Simulation summary

Calculations on 2H-MoTe$_{2}$ (P63/mmc) with a substitutional Br_Te density of 2.6×10²⁰ cm⁻³ (1% of the Te sublattice) (bulk vdW solid, neutral dopant array, undoped-host lattice parameters from r2SCAN+rVV10, site point group m, SOC off) with r2SCAN on r2SCAN+rVV10 geometries (remark: not checked against measurements; another form is close in energy, and other methods may prefer it) yield a share of the conduction band edge on Br of 0.3 % and a spin splitting of the conduction band edge (minority minus majority) of -0.002 eV.